DFT results

hydroxylated tetragonal SrTiO3(001), SrO-ended, with 3.3 OH that bridge two Sr and 3.3 lattice OH per nm², etch step *Ti + *OH + HF(g) + HF(g) → *Ti-F + HF(g) + H2O(g) (HF turning OH into H2O, with a second HF as the proton's relay, with its F going to Ti), 1.21 nm² cell | r2SCAN+rVV10 (remark: the surface is metastable, as it has a lower form) | length of the new Ti-F bond in the product: 2.12 Å